Computed values

## free-standing (011) slab of polar orthorhombic (Pca21) ZrO2 with 8 cation layers, polar c axis, 38 Å² surface cell with 4 H2O adsorbed per face and 1 H⁺ moved from the P+ face to the P− face
PBEsol on r2SCAN+rVV10 geometries results
remark: not checked against measurements; the bare film is only metastable
energy change from the bare film (per cell, taking up H2O, negative if favorable): -10.006 eV

## a free-standing (011) film of 12 cation layers cut from polar orthorhombic (Pca21) Hf0.5Zr0.5O2, polar axis c, Hf and Zr in alternate planes, 1×2 cell, with 1 × (O²⁻ added on the positive face and O²⁻ taken off on the negative face) per 75 Å² cell
r2SCAN+rVV10 results
remark: not checked against measurements; the bare film is only metastable
energy change from the bare film (per pair of charges put on the faces, negative if favorable): -3.611 eV
change in ionisation energy from the bare film (from the bulk band edge, mean of both faces): -0.12 eV

## t-HfO2 (101) slab in vacuum (P42/nmc, 5 cation layers), indices based on a 3.6 × 3.6 × 5.2 Å unit cell, F substituted for 4 O per 45 Å² on each face, 2 F per O removed
PBEsol on r2SCAN+rVV10 geometries results
remark: not checked against measurements; the bare film is only metastable; it may have no barrier to the lower form; only metastable
energy change from the bare film (per O replaced by 2 F, taking up HF and giving off H2O, negative if favorable): -1.450 eV